Computed values

With LDA, we obtain for Na2YBiTe4 (P2/m, monoclinic) (remark: doubtful) a directional harmonic mean hole mass ⟨1/m_h*⟩⁻¹ of 0.368 m₀. With r2SCAN+SOC, we obtain for SrAg2Al3 (P6/mmm) a theoretical energy gap of 0.00 eV. Calculations on K2YO6I (Fm-3m, cubic) with MACE-MPA-0 (machine-learned potential) yield a VRH shear modulus G of 67.18 GPa, an E_VRH of 167.5 GPa, a C11 of 226.8 GPa, a C12 of 51.69 GPa, a C44 of 56.22 GPa and a Voigt-Reuss-Hill Poisson ratio ν_VRH of 0.246. With r2SCAN+D3(BJ)-ATM, we obtain for YGaAl2N4 (Pmm2) (+3.6% uniaxial strain along [010], other dimensions held) a theoretical energy gap of 2.45 eV. With HSE06, we obtain for Fe2Ga2S5 (P-3m1) (+2.4% uniaxial strain along [11-20], other dimensions held) (remark: not the ground state) a largest atomic spin magnetic moment of 3.638 Bohr magnetons. Calculations on BaPbCdO2Br2 (Cm, monoclinic) with LDA yield a theoretical energy gap of 2.63 eV. Calculations on BeCdSe2 (Cm) (at 1 GPa) with PBEsol (remark: without LO-TO splitting) yield a highest-frequency Γ mode without LO–TO splitting of 512 cm-1. With PET-OMat-S (machine-learned potential), we obtain for VWP2 (P-3m1, trigonal) a VRH shear modulus G of 133.3 GPa, an E_VRH of 323.8 GPa, a C11 of 278.5 GPa, a C12 of 103.1 GPa, a C13 of 140.9 GPa and a C33 of 420.0 GPa. With PBEsol, we obtain for InAl3N3P (Amm2, orthorhombic) (at the lattice parameters of GaAl3N3P) a mean nearest-neighbor separation of 1.983 angstrom and a mean bond length between the In site and its 4 nearest neighbours of 2.201 angstrom. With PBEsol, we obtain for Ga4Al2As3P3 (P3m1) a speed of sound (shear waves, polycrystal) of 3.273 km s⁻¹ and a Debye temperature derived from elastic moduli of 389.7 K. With optPBE-vdW, we obtain for TiMo2Si2C5 (R3m) (+2% biaxial strain in the (0001) plane) a N(E) within ~0.2 eV of E_F of 0.429 states/eV per atom, an elastic strain energy of 9.839 meV/atom and a mean in-plane normal stress in the tension-positive convention of 6.476 GPa. Calculations on PbF3 (Fm-3m, cubic) (at the lattice parameters of SnF3) with PBEsol (remark: without LO-TO splitting) yield a highest-frequency Γ mode without LO–TO splitting of 506 cm-1. With r2SCAN, we obtain for AgSbO2 (C2/c, monoclinic) (remark: without LO-TO splitting) a highest-frequency Γ mode without LO–TO splitting of 640 cm-1. Calculations on RbBe2F5 (C2, monoclinic) with PBEsol yield an electron band mass of 0.59 m₀. With SOGGA, we obtain for TiZn2Si (P4/mmm) (+2% biaxial strain in the (001) plane) (remark: without LO-TO splitting) a highest-frequency Γ mode without LO–TO splitting of 321 cm-1. With PET-OMat-S (machine-learned potential), we obtain for La4SnSe3 (I4/mmm, tetragonal) an E_form of -1.70 eV atom⁻¹.